DFT results

| formula | space group | functional | remark | energy relative to the composition-weighted average of Cu2HgSnTe4 and Ag2HgSnTe4 in their I-42m forms [meV/atom] |
|---|---|---|---|---|
| CuAg3Hg2Sn2Te8 | C2 | WC | doubtful: it includes the strain energy of another functional's geometry | 1.049 |
| CuAgHgSnTe4 | C2 | HSE | doubtful: it includes the strain energy of another functional's geometry | -0.791 |